First-principles data

* La2Ni3CuAs4 (P-4m2), Au-on-Cu substitution (Au_Cu), 1 out of 4: optPBE-vdW D(E) averaged from about 0.4 eV below to about 0.4 eV above EF 0.412 states/eV per atom